Q: What does r²SCAN with HSE06 band edges give for the point defect Pb_Al in zinc-blende aluminum arsenide (μ_i = μ_i(pure element) for every species) (remark: not checked against measurements)?
A: The defect formation energy E^f for a mid-gap Fermi level is 1.91 eV and the q minimizing the formation energy E_f(q) at E_F = E_g/2 above the VBM is 1 e.